NaAgIn2S2Te2 in C2 was studied in rMS-RPBEl, where its energy of formation equals -0.50 eV per atom.

Within PBEsol, AuCu₄In₃ in Pmm2, #25 is found to have a density of states within about 0.4 eV of the Fermi level of 0.399 states/eV per atom and a highest zone-centre vibration of the computed cell of 269.1 cm⁻¹.